Q: What does r2SCAN+D3(BJ)+SOC give for InGa5Bi6 (P3m1, No. 156) (constrained to the InGa5Sb6 lattice)?
A: The calculated E_gap is 0.00 eV.

Q: What does DFT (PBEsol) give for Sn2BO3Br (P321)?
A: The C13 is 17.25 GPa, the C33 is 39.92 GPa, the C44 is 15.78 GPa, the Hill-averaged Poisson ratio is 0.301, the polycrystalline longitudinal sound velocity is 3.562 km/s and the transverse wave speed cT in a polycrystalline solid is 1.900 km/s.

Q: What does r2SCAN meta-GGA give for AgCu2GaO4 (I-42m, No. 121)?
A: The calculated density is 6.618 g/cm³, the mean nearest-neighbor separation is 1.956 Å, the cell length a is 5.172 Å, the lattice constant c is 6.915 Å and the average nearest-neighbor distance at the 4-coordinate Cu site is 1.959 Å.

Q: What does rVV10 give for W3MoSe2Te6 (P3m1, No. 156) (uniaxial strain ε = -1.2% along [1-100])?
A: The V/N is 25.0 Å³ per atom.

Task: estimate the HISS result for Fe3Zn (Pm-3m, No. 221).
Answer: wavenumber of the lowest-lying optical phonon at the Brillouin zone centre (negative if imaginary) 181.9 cm^-1

Task: estimate the B1WC result for Ba2AlTaO6 (Fm-3m).
Answer: V/N 12.4 Å³ per atom

Q: What does SCAN+rVV10 give for CoGe2I6 (C2/m, No. 12)?
A: The net magnetization is 0.33 μB/atom.

Task: estimate the PBEsol+D3(BJ) result for CNH6F (R3m, No. 160) ((0001)-plane biaxial strain: +0.5%).
Answer: V/N 8.0 Å³ per atom

Q: What does WC give for Y3PtZn2 (P-3m1, No. 164)?
A: The D(E) averaged from about 0.2 eV below to about 0.2 eV above EF is 0.595 states/eV per atom.

Task: estimate the r2SCAN meta-GGA result for La2CdSi (Fm-3m).
Answer: calculated density 6.302 g/cm³, mean nearest-neighbor separation 3.296 Å, cell length a 7.611 Å and average nearest-neighbor distance at the 8-coordinate Cd site 3.296 Å

Task: estimate the r2SCAN meta-GGA result for ScNbO4 (I41/a, No. 88).
Answer: calculated density 5.092 g/cm³, mean nearest-neighbor separation 1.932 Å, cell length a 5.005 Å, lattice constant c 10.51 Å and minimum nearest-neighbour distance for Nb 1.885 Å

Task: estimate the DFT (PBEsol) result for SrCa2PbTeSe3 (Pm, No. 6) (remark: doubtful).
Answer: directional harmonic mean hole mass ⟨1/mh*⟩⁻¹ 0.537 m_e

Task: estimate the PET-OMAD-S (machine-learned potential) result for Pt3B (P6322, No. 182).
Answer: V/N 13.5 Å³ per atom

Q: What does r2SCAN meta-GGA give for Ba3SrNb2O9 (P-3m1, No. 164) ((0001)-plane biaxial strain: -1.2%)?
A: The out-of-plane strain normal to (0001) is 1.485 %.

Task: estimate the LDA+SOC result for PtTe (Cmcm).
Answer: calculated E_gap 0.00 eV
Experiment gives PtTe (orthorhombic) a band gap of 0 eV (a metal, no gap).

Q: What does r2SCAN+rVV10 give for 3R graphite (C) (at a pressure of 4 GPa)?
A: The wavenumber of the lowest-lying optical phonon at the Brillouin zone centre (negative if imaginary) is 871.5 cm^-1.

Q: What does DFT-LDA give for TaRu2Si (P4/mmm) (on the lattice of WRu2Si)?
A: The D(E) averaged from about 0.2 eV below to about 0.2 eV above EF is 0.721 states/eV per atom and the mean magnitude of the group velocity on the Fermi surface is 4.888 10⁵ m/s.

Q: What does DFT (PBEsol) give for Au (Fm-3m) (+3% uniaxial strain along [110])?
A: The room-temperature resistivity is 2.5 μΩ cm.
As measured, unstrained Au (fcc, Fm-3m) has a resistivity of 2.35 μΩ cm (293 K).

Task: estimate the EAM (force field) result for WFe2Ni (P4/mmm, No. 123) (at a pressure of 7.5 GPa) (remark: doubtful: it relaxed to a cell whose proportions differ from the given one's by over 8%).
Answer: wavenumber of the lowest-lying optical phonon at the Brillouin zone centre (negative if imaginary) 120.2 cm^-1

Q: What does HSE06 hybrid DFT give for VPd7 (I4/mmm, No. 139) (uniaxial strain ε = +1% along [110])?
A: The V/N is 14.6 Å³ per atom.

Task: estimate the rVV10 result for Sn2PtS4Se2 (C2/m, No. 12).
Answer: wavenumber of the lowest-lying optical phonon at the Brillouin zone centre (negative if imaginary) 51.54 cm^-1

Task: estimate the PET-OMAD-S (machine-learned potential) result for NaLiBe2Bi2 (P-3m1, No. 164).
Answer: wavenumber of the lowest-lying optical phonon at the Brillouin zone centre (negative if imaginary) 29.87 cm^-1

Q: What does MACE-MPA-0 (machine-learned potential) give for V5Fe (Cmmm)?
A: The V/N is 12.9 Å³ per atom.

Q: What does DFT (PBEsol) give for Cd4Hg2S3TeSe2 (Cm, No. 8) ((001)-plane biaxial strain: -3.6%) (remark: without LO-TO splitting)?
A: The maximum zone-center phonon frequency (no LO-TO splitting) is 300 cm^-1.

Task: estimate the MACE-MPA-0 (machine-learned potential) result for Ta4W5 (P-3m1, No. 164).
Answer: compression modulus 312 GPa

Q: What does DFT-LDA give for La6Ge2SeS3 (C2, No. 5)?
A: The D(E) averaged from about 0.4 eV below to about 0.4 eV above EF is 0.394 states/eV per atom.

Q: What does optB88-vdW give for NiSn (P63/mmc, No. 194)?
A: The D(E) averaged from about 0.2 eV below to about 0.2 eV above EF is 0.553 states/eV per atom and the mean magnitude of the group velocity on the Fermi surface is 6.807 10⁵ m/s.

Task: estimate the DFT-LDA result for L10 MnPd (P4/mmm, No. 123) (uniaxial strain ε = -2.25% along [110]).
Answer: net magnetization 0.00 μB/atom

Q: What does DD-PBE0 give for In2SeS (P3m1, No. 156)?
A: The calculated E_gap is 1.57 eV.

Task: estimate the TASK result for Fr2AsCl5 (I4mm, No. 107).
Answer: calculated minimum vertical band gap 4.347 eV

Q: What does r2SCAN meta-GGA give for EuOH (R-3m, No. 166)?
A: The maximum spin magnetic moment on a single atom is 6.081 μB.

Task: estimate the SevenNet-l3i5+D3(BJ) (machine-learned potential) result for ZnIn2O4 (R3m, No. 160).
Answer: wavenumber of the lowest-lying optical phonon at the Brillouin zone centre (negative if imaginary) 70.71 cm^-1